With DFT (r2SCAN), we obtain for Sc3MgCo8 (11-20) [R3m] a surface energy of 2.09 J/m2.
Calculations on Y2Hf2O7 (yttrium hafnate) [Ama2] (spin polarisation off) with DFT (r2SCAN) yield a formation energy of -3.83 eV/atom.
Calculations on FeAlGe [Fddd] with DFT (r2SCAN) yield a shear modulus of 63 GPa and a Young's modulus of 159 GPa.
With DFT (r2SCAN), we obtain for chalcopyrite zinc tin diarsenide a density of 5.48 g/cm³, an energy above competing phases of -93 meV/atom and a cohesive energy of 2.88 eV/atom. Experiment gives it a density of 5.53 g/cm³ (chalcopyrite, pycnometric).
With DFT-PBEsol, we obtain for PrPd2Ga3 [P6/mmm] a shear modulus of 56 GPa and a Young's modulus of 145 GPa.
Calculations on GaAl3N4 [Pm] with DFT (r2SCAN) yield a formation energy of -1.39 eV/atom.
With PBEsol+DMFT at 600 K with a fixed double counting, paramagnetic, we obtain for Y3NiSn2 [Pnma] a paramagnet's gap by DMFT of 0.0 eV, a mass enhancement by DMFT of 1.04, an electronic heat capacity coefficient γ by DMFT, per formula unit of 9.5 mJ/(mol K²), a largest instantaneous local moment along one axis by DMFT of 1.00 μB and a paramagnet's largest lasting local moment along one axis by DMFT of 0.06 μB.
With hybrid DFT (HSE06), we obtain for Pd13Ga2 [P-1] a calculated band gap of 0.00 eV.
Calculations on La4AuTe3 [Cmmm] with r²SCAN+rVV10 yield a volume of 33.0 Å³/atom.
Calculations on NbVB4 [P6/mmm] with DFT (r2SCAN) yield a density of 6.09 g/cm³, an energy above competing phases of 15 meV/atom, a cohesive energy of 6.73 eV/atom and a states at Fermi level of 0.37 per eV per atom.
Calculations on SrCaAl2Si2N6 [P1] with DFT (r2SCAN) yield a volume of 12.0 Å³/atom.
Calculations on Mg4TeSe3 [R-3m] with derived from diffusion Monte Carlo on cohesion (with LDA's fixed nodes) and from the RPA on formation and cohesion (on r²SCAN's orbitals) yield a shortfall of the RPA's cohesive energy of 0.19 eV per atom.